First-principles data

According to PBEsol, the (010) Cs3NaTe4 surface (Immm, no. 71) (9.7 Å film) has a workfunction of 3.49 eV.
At the HSE06 level, AlIn2GaP3Sb (Pm, no. 6) shows a polycrystalline transverse sound velocity of 2.922 km/s and a Debye temperature from elastic wave velocities of 330.6 K.